Simulation summary

Calculations on AgBSe2 [I-42d, #122] with r²SCAN+SOC yield a volume of 19.1 Å³ per atom.
With rVV10, we obtain for YInBr6 [C2, #5] a volume of 32.9 Å³ per atom.
Calculations on ZnRh2NiC [P4/mmm] with LDA yield a volume of 11.6 Å³ per atom.
Calculations on BaSrH3Br [C2/m] with optPBE-vdW yield a volume of 20.2 Å³ per atom.